stibnite-type Bi₂S₃ | rev-vdW-DF2 | K0: 37 GPa [experimental value: bulk modulus 36.6 GPa]